H3O⁺-promoted hydrolysis of the Si–O bond in the Sn silicate model cluster SiF3-OSn(OH)3 in water, 3 extra explicit H2O, [etchant] = 1 M, associative alternative to the lowest pathway found
functional: LC-ωPBE-D3(BJ)/SMD//B3LYP-D4
remark: this method missed its lab check; the metal has fewer neighbors than in many solids, so may react far more easily than its film; the metal may hold too few waters; forms with a further bridge, which can be much lower, were left out
free energy of activation ΔG_act (25 °C, max. rise from reactants or any prior minimum): 39.9 kJ mol⁻¹

diamond-cubic Ge (space group Fd-3m), Ga on Ge's site next to N on Ge's site, at the measured lattice, charge -1, spin 1/2, about C3v symmetry, nucleus: Ge with 4 Ge at 2.45 to 2.47 Å, 6.36 Å from the atom with the most spin, mean of 6 alike
functional: r²SCAN on HSE06 geometries
remark: the cell is far too small for this state; sensitive to the k-mesh
net unpaired spin inside the atomic Voronoi polyhedron: 0.013 electrons

hexagonal tantalum disilicide (space group P6222), H at a vacancy trap on the Si sublattice, H adjacent to 2 Ta and 2 Si
functional: r²SCAN+rVV10 on rescaled r²SCAN geometries
remark: not checked against measurements
binding energy of interstitial hydrogen to the vacancy excluding ZPE (positive for attraction): 0.99 eV
zero-point-corrected vacancy binding energy E_bind of interstitial H (ZPE from r2SCAN, positive when binding is favorable): 1.02 eV

bare W(110), surface W atom (bonded to 10 W, and to F of the adsorbate; 0.1 Å above the adsorbate-free surface's top heavy atom; one of 7 alike) beside the adsorbed product of the step WF5* → WF4* + F* (earlier: WF6 dissociates at its bond to F), coverage 0.88 per nm²
functional: PBEsol ΔSCF on r²SCAN+rVV10 geometries
remark: its lab check passed, but had no case like this; the product may have lower forms
W 4f7/2 core-level binding energy relative to E_F (calibrated against one experimental peak): 31.45 eV
ΔE_B(W 4f7/2) relative to the substrate line: 0.06 eV

single Ti adatom at a type-A step edge (square microfacet) of Pd(111)
functional: DFT-PBEsol
remark: the adatom is metastable, as it's lower once it enters or rearranges the surface
adatom energy at the step bottom relative to the terrace: -1.121 eV

reaction Ir(MeCp)(cod)* → Ir(MeCp)* + cod* on Ir(111) precovered with 5.6 CO per nm², 1.61 nm² cell, cod: 1,5-cyclooctadiene
functional: RPBE//rev-vdW-DF2
remark: a lower path, on which other bonds change too, may exist; DFT didn't follow the whole path; the clean surface's value is doubtful
transition-state destabilization relative to the clean surface, both energies referenced to the gas (positive = less stable): 0.84 eV

α-niobium dioxide, Ag at an interstitial site (Ag_i), chemical potentials referenced to the elemental phases
functional: r²SCAN with HSE06 band edges
remark: a lower state may be missing; not checked against measurements
formation energy (E_F = E_g/2): 4.78 eV
energetically most favorable charge state, Fermi level halfway between VBM and CBM: 1 e

near-interface O vacancy in polar-face SiO2/4H-SiC interface model 3, in a-SiO2 0.8 Å from interface 1, the Si-face 4H-SiC(0001)/a-SiO2 interface, site bound to 2 Si
functional: TASK
remark: one site in one model; the same calculation in HSE06 missed its lab check
effective Hubbard correlation energy U of the defect at charge +1: -1.58 eV